First-principles data

With r2SCAN+rVV10, we obtain for a surface Mo atom (bonded to 10 Mo, and to C and Ru of the adsorbate; 0.1 Å above the adsorbate-free surface's top heavy atom; one of 2 alike) beside the adsorbed product of the step Ru(dmbd)(CO)3 → Ru(dmbd)(CO)2* + CO* (dmbd = 2,3-dimethylbutadiene) on adsorbate-free Mo(110) (adsorbed at an areal density of 0.89/nm²) (remark: the product may have lower forms) a minimum Mo–Mo bond length of 2.67 Å, a longest Mo-Mo bond distance of 3.29 Å, a Mo–C(ads) bond length of 2.29 Å and a Mo–Ru(ads) bond length of 2.67 Å.